DFT results

compound; symmetry; case; theory; remark; result
clean Ru(0001) vs. amorphous SiO₂ with 4.1 OH/nm²; -; "initial uptake of tricarbonyl(trimethylenemethane)ruthenium after the inhibitor trimethoxy(propyl)silane (100 Pa; a layer with a one-molecule gap in each cell wherever it stays), gas-phase precursor at a pressure of 10 Pa"; transition-state theory on r2SCAN+rVV10 (no better than guessing on published processes); "this method missed its lab check on sticking probabilities; first steps on ideal surfaces, not a film's selectivity; one patch of a glass that a learned potential made; the limits are for a further step that takes 1 s or no time; the reference surface relaxed to a lower form; the slab has a lower form; this approach missed its lab check on selectivity; uptake on Ru(0001) may be too high"; "lower limit of log10 of the uptake rate on Ru(0001) over that on SiO2 (250 °C) 7.3; lower limit of log10 of the uptake rate on Ru(0001) over that on SiO2 (350 °C) 7.0; upper limit of log10 of the uptake rate on Ru(0001) over that on SiO2 (250 °C) 8.8; upper limit of log10 of the uptake rate on Ru(0001) over that on SiO2 (350 °C) 10.3"
cyclo[CCHCHCHCH] adsorbed on Al/Sc-terminated Al3Sc(111) precovered with 13.8 Al per nm²; -; 1.16 nm² surface supercell; optB88-vdW//rev-vdW-DF2; the same calculation in rev-vdW-DF2 missed its lab check on clean surfaces; "formation energy (against CH4(g) and H2(g)) 5.42 eV; change in adsorption energy from the clean surface (positive if weaker) 0.56 eV"
chlorinated (-111)-oriented slab of monoclinic HfO₂ with 9.2 × 10¹⁴ chlorine atoms per cm²; -; reaction Hf(NMe2)4* → Hf vacancy + Hf(NMe2)4(g) at a top Hf atom (originally bonded to 4 O and 3 Cl), surface unit cell of 1.31 nm²; r2SCAN+rVV10; "not checked against measurements; a state may be metastable; includes the strain of a crowded layer; may include a rearrangement of the surface"; desorption energy of the etch product 1.02 eV
alpha-GaN; -; Li-on-Ga substitution, charge 0, spin 1, about Cs symmetry, nucleus: Ga with 4 N at 1.91 to 1.96 Å, 3.84 Å from the atom with the most spin, mean of 2 alike; r2SCAN on HSE06 geometries; -; "quadrupole coupling eQVzz/h of ⁶⁹Ga -12.0 MHz; net spin on the atom (in its Voronoi cell) 0.001 electrons"
the asymmetric 55.9° tilt grain boundary about [110], (-1 1 11)/(-7 7 5) in bcc Mo; -; -; RPBE; not checked against measurements; grain boundary energy 1.88 J/m²
the aqueous conversion of [Cu(CHN4)(H2O)4]⁺ (square pyramidal, doublet, ligand bound by 1 ring N) to [Cu(CHN4)(H2O)5]⁺ (octahedral, doublet, ligand bound by 1 ring N); -; "balanced by liquid water; ligand, in any protonation state: tetrazolate"; PBE0-D3(BJ)/SMD//B3LYP-D4 with no outer waters; not checked against measurements; standard Gibbs energy change at 25 °C 5.9 kJ/mol
diamond cubic Si; -; Sb at a substitutional site next to a native Si interstitial, charge 0, spin 1/2, about Cs symmetry, nucleus: Si with 3 Si at 2.30 to 2.34 Å and 1 Sb at 2.45 Å, part of the defect, 2.45 Å from the atom with the most spin; HSE06; -; "net spin on the atom (in its Voronoi cell) 0.008 electrons; net s spin on the atom (in its PAW sphere) -0.001 electrons; net p spin on the atom (in its PAW sphere) -0.003 electrons; net d spin on the atom (in its PAW sphere) 0.003 electrons"
free-standing (101) slab of polar orthorhombic (Pca21) ZrO₂ with 8 cation layers; -; polar axis c, in-plane lattice relaxed, with areas as cut, with 1 × (OH⁻ added on the positive face and H⁺ added on the negative face) per 37 Å² cell; LDA on r2SCAN+rVV10 geometries; "not checked against measurements; rough, as the bare film leaves this phase"; energy change from the bare film (per pair of charges put on the faces, taking up H2O, negative if favorable) -3.259 eV
the Si-terminated fluorite NiSi2(111) / 4 atomic planes of bcc Ta(110) / Si-terminated fluorite NiSi2(111) junction; -; listed from the bottom up, matched at 5:8:5 surface cells, strained by up to 1.2%, each crystal's close-packed rows turned from the last one's by 25° then 25°, the two leads aligned; r2SCAN; an idealized interface; "interlayer spacing (between the Ta and the upper NiSi2) 2.08 Å; shortest Ta-Si distance (between the Ta and the upper NiSi2) 2.47 Å; shortest Ta-Ni distance (between the Ta and the upper NiSi2) 2.97 Å"
gas-phase reaction Si(CH3)3(NHSi(CH3)3) + SiH(OSiH3)3 → SiH(CH3)3 + Si(CH3)3(NHSi(OSiH3)3); -; "second reactant: a molecular model of a hydride; surface modeled: silica"; ωB97X-D3(BJ); -; "Si-H distance (new bond in the first product) 1.49 Å; Si-H Mayer bond order (new bond in the first product) 0.94; Hirshfeld charge on the Si in the first product 0.36 e; Si-N distance (new bond in the second product) 1.69 Å; Si-N Mayer bond order (new bond in the second product) 1.25; Hirshfeld charge on the Si at the reaction site in the second product 0.58 e"
one Zn atom filling a single Cu vacancy 3.5 Å beneath the Al-terminated (001) facet of CuAl₂ (θ); -; -; RPBE on rescaled rev-vdW-DF2 geometries; the same calculation in rev-vdW-DF2 missed its lab check on pure metals; substitution energy (Zn taken from solid Zn, Cu returned to solid Cu) 0.65 eV
indium zinc oxide (amorphous, 1 In per 1 Zn); -; "O atom (neighbours Zn at 1.93 Å (which has 4 O), In at 2.08 Å (5 O), Zn at 2.12 Å (4 O), In at 2.24 Å (6 O); 2.93 Å from the defect) at an O vacancy (charge +2; the missing O was bonded to 1 In and 3 Zn; nearest metals Zn at 2.3 Å, Zn at 2.3 Å, Zn at 2.5 Å, In at 2.5 Å and Zn at 3.0 Å)"; HSE06 on r2SCAN geometries; "such values missed their lab check; a learned potential made the glass"; "quadrupole coupling C_Q of ¹⁷O -3.44 MHz; field-gradient asymmetry η 0.47"
cubic IrAl; Pm-3m; isolated 1.95 nm thick (100) slab, 13 atomic layers, symmetric Al termination; PBEsol on rescaled r2SCAN geometries; the relaxation wasn't fully converged; density of states at the Fermi level 0.375 states/(eV atom)
gaseous C6HF5; -; name: pentafluorobenzene; binary-encounter-Bethe (BEB) theory on Hartree-Fock orbitals with an ωB97M-V threshold; not checked against measurements; electron energy at the peak of the ionization cross section 106 eV
amorphous InGaZnO_x (In/Ga/Zn molar ratio 5/1/6); -; O atom (bonded to 2 In and 2 Zn at 1.96 to 2.12 Å), pristine, quenched model 3; r2SCAN; "such values missed their lab check; a learned potential made the glass"; "quadrupole coupling C_Q of ¹⁷O 3.34 MHz; field-gradient asymmetry η 0.46"
Rh(C₂H₄)Cl₂_ads on rhodium (111); -; -; RPBE//rev-vdW-DF2; the same calculation in rev-vdW-DF2 missed its lab check; formation energy (against Rh(s), CH4(g), HCl(g) and H2(g)) 1.41 eV
molybdenum substituted for nickel at the (110) twin boundary in MnP-structured NiSi; -; one impurity atom per 0.68 nm²; RPBE; "not checked against measurements; the fracture surfaces are metastable"; Rice-Wang change in the work of separation per solute atom (negative if embrittling) (solute at its most stable site on either fracture surface) 0.17 eV
Zr(SiCl₃)Cl₃⁻(g) → ZrCl₃(g) + SiCl₃⁻(g); -; -; ωB97M-V//ωB97X-D3(BJ); not checked against measurements; dissociation energy at 0 K 1.91 eV
gas-phase reaction SiMe(NMe2)3 → SiHMe(NMe2)2 + MeN=CH2; -; -; CCSD(T)//PBE0-D3(BJ); not checked against measurements; reaction enthalpy at 298 K 159.7 kJ/mol
regular As-As bond with added 2 H near the interface of Al2O3 on As-terminated In0.5Ga0.5As(001); -; 1.2 Å deep in In₀.₅Ga₀.₅As, interface 1, top As-terminated In₀.₅Ga₀.₅As(001)/Al₂O₃ interface; r2SCAN; "one site in one model; shallow levels aren't counted; includes a wider rearrangement of the stack"; "stable charge with the Fermi level at the VBM of In0.5Ga0.5As 2 e; stable charge with the Fermi level at the CBM of In0.5Ga0.5As 0.00 e"
amorphous InGaZnO4 of low density (4.75 g/cm³); -; "O atom (bonded to 2 In and 1 Zn; 2.85 Å from the defect) at an O vacancy (charge 0; the missing O was bonded to 1 In and 2 Zn; nearest metals In at 2.0 Å, Zn at 2.2 Å, Zn at 2.6 Å, Ga at 3.1 Å and Ga at 3.3 Å)"; r2SCAN; "not checked against measurements; a learned potential made the glass; includes a lasting rearrangement of the glass; with the core hole its sign may differ"; "initial-state O 1s binding-energy shift (relative to its element's mean in the defect-free film) -0.73 eV; initial-state O 1s binding-energy shift (relative to the same atom without the defect) 0.04 eV"
reaction of adsorbed cyclo[CCCH₂CH₂CH(O)CHCH₂CH₂] with adsorbed O to adsorbed cyclo[CCCH₂CH₂CCH(O)CH₂CH₂] and OH on Ir(211); -; -; harmonic transition-state theory on rev-vdW-DF2; "this method missed its lab check on barriers; a lower path, on which other bonds change too, may exist; a much lower path may exist"; "log10 of the forward rate constant in s⁻¹ (200 °C, per site at unit coverages) -10.4; log10 of the forward rate constant in s⁻¹ (300 °C, per site at unit coverages) -6.2; log10 of the forward rate constant in s⁻¹ (400 °C, per site at unit coverages) -3.3; log10 of the backward rate constant in s⁻¹ (300 °C, per site at unit coverages) -4.9"
amorphous In-Ga-Zn oxide (In:Ga:Zn = 1:2:1); -; "O atom (of a hydroxyl; neighbours Ga at 1.87 Å (which has 4 O), In at 2.13 Å (5 O); H at 1.001 Å; 1.0 Å from the defect) at interstitial H (charge +1; as a hydroxyl; nearest metals In at 2.5 Å, Ga at 2.5 Å, In at 2.6 Å, Ga at 3.0 Å and Ga at 3.0 Å), 1 eV broadening, energy scale calibrated to ZnO's measured peak"; r2SCAN with half a core hole; "not checked against measurements; a learned potential made the glass; includes a lasting rearrangement of the glass"; "peak cross-section of the O K-edge absorption (1st of 3 peaks) 1.25 Mb; peak cross-section of the O K-edge absorption (2nd of 3 peaks) 1.24 Mb; peak cross-section of the O K-edge absorption (3rd of 3 peaks) 0.45 Mb"
O vacancy with 2 added H atoms near the amorphous SiO₂/amorphous InGaZnO₄ interface; -; d_int = 0.7 Å (in a-InGaZnO₄, from interface #2); HSE06; "one site in one model; one charge is only metastable; the passivant doesn't stay bonded at the defect; includes a wider rearrangement of the stack; an unsure charge correction; its depth differs with its charge; this method missed its lab check"; transition level above valence band of amorphous InGaZnO4 (+4/+2) 2.78 eV
oxygen-deficient Ga-doped rutile TiO₂ (2 Ti-site Ga and 1 O vacancy in 16 f.u.); -; most stable configuration found, cell and ions fully relaxed, Cm symmetry; HSE06 on r2SCAN+rVV10 geometries; not checked against measurements; calculated band gap 3.53 eV
reaction Al(C2H5)3* → Al(C2H5)2* + C2H5* on Al/Ni-terminated NiAl(110) precovered with 5.3 C2H5 per nm²; -; 0.94 nm² surface supercell; optB88-vdW//rev-vdW-DF2; "the same calculation in rev-vdW-DF2 missed its lab check on clean surfaces' barriers; counts from the reactant's rearranged layer; the top may be too high, as its layer is in a higher form than the reactant's; it binds differently on the clean surface"; energy of the transition state less that on the clean surface, both relative to the gas 2.09 eV
antipolar orthorhombic (Pbca) HfO2 with Ce on 6.25% of the cation sites, with the dopants filling adjacent cation planes in turn, normal to the polar phase's b axis; -; stress-free, Hf30Ce2O64 cell; r2SCAN+rVV10; -; "mean Bader charge of Ce 2.42 e; mean Bader charge of Hf 2.73 e; mean Bader charge of O -1.36 e"
the gas-phase reaction SiF3(NEt2) → SiF3(NHEt) + C2H4; -; -; CCSD(T)//PBE0-D3(BJ); not checked against measurements; reaction enthalpy at 298 K 70.1 kJ/mol
atomic Cl adsorbed on dried amorphous SiO2, with strained, exposed Si and 1.4 free OH per nm²; -; θ = 0.69 nm⁻²; rev-vdW-DF2//r2SCAN+rVV10; "the same calculation in r2SCAN+rVV10 missed its lab check; one small patch, and a learned potential made the glass; the surface is metastable, as it has a lower form"; "adsorption energy (negative if bound) -1.16 eV; adsorption energy (against half a free Cl2 molecule) 0.26 eV"
the aqueous cleavage of the Si-Si bond of Si(SiH3)(OH)2-SiH3 (a cluster model of silicon) by HF with acetic acid; -; 3 further explicit waters, etchant at 1 mol/L, its parts already together, an alternative to the lowest path found, associative path; LC-ωPBE-D3(BJ)/SMD//B3LYP-D4; this method missed its lab check; Gibbs energy barrier at 25 °C (largest rise from the reactants or any minimum reached first) 94.1 kJ/mol
vacant O site near the boundary between non-crystalline HfO₂ and non-crystalline In₃GaZn₂O₈; -; 2.9 Å into the amorphous In3GaZn2O8 from interface 1, total charge 0, reaction: the O vacancy + H2 → 2 H on its cations; r2SCAN; "one path at one site in one model; not checked against measurements"; reverse barrier 1.16 eV
diamond-cubic Ge; Fd-3m; O at a substitutional site, charge q = 0, with off-site relaxation of O, n_def = 1×10²⁰ cm⁻³; r2SCAN + T-matrix and Boltzmann transport; "this method missed its lab check; rough, as an atom is too loosely held to be harmonic; sensitive to a small gap between the defect's levels"; "mean phonon-defect scattering rate (0.5 THz) 0.28 ns⁻¹; mean phonon-defect scattering rate (1 THz) 7.2 ns⁻¹; mean phonon-defect scattering rate (1.5 THz) 130 ns⁻¹; mean phonon-defect scattering rate (2 THz) 100 ns⁻¹; mean phonon-defect scattering rate (3 THz) 100 ns⁻¹; mean phonon-defect scattering rate (4 THz) 98 ns⁻¹"